Within r²SCAN, Ni6Pt5 (No. 1) is found to have a mean Bader charge (Ni) of 0.35 e and a mean Bader charge (Pt) of -0.42 e. Within r²SCAN, Fr2MgF4 (No. 139) is found to have a mean Bader charge (Fr) of 0.91 e, a mean Bader charge (Mg) of 1.80 e and a mean Bader charge (F) of -0.91 e. Within r²SCAN+rVV10, Ca3SbP (No. 14) is found to have a mean Bader charge (Ca) of 1.39 e, a mean Bader charge (Sb) of -2.10 e and a mean Bader charge (P) of -2.06 e. Within r²SCAN, TiIn (No. 51) is found to have a mean Bader charge (Ti) of 0.79 e and a mean Bader charge (In) of -0.79 e. Within r²SCAN, Pd9InSb2 (No. 123) is found to have a mean Bader charge (Pd) of -0.24 e, a mean Bader charge (In) of 0.81 e and a mean Bader charge (Sb) of 0.66 e. SrAgBi (No. 62) was studied in r²SCAN+rVV10, where its mean Bader charge (Sr) equals 1.40 e, its mean Bader charge (Ag) equals -0.37 e and its mean Bader charge (Bi) equals -1.03 e. Fr2Na3H5 (No. 12) was studied in r²SCAN, where its mean Bader charge (Fr) equals 0.75 e, its mean Bader charge (Na) equals 0.82 e and its mean Bader charge (H) equals -0.79 e. La2NiIr4Sn3 (No. 115) was studied in r²SCAN, where its mean Bader charge (La) equals 1.65 e, its mean Bader charge (Ni) equals 0.04 e, its mean Bader charge (Ir) equals -1.21 e and its mean Bader charge (Sn) equals 0.50 e.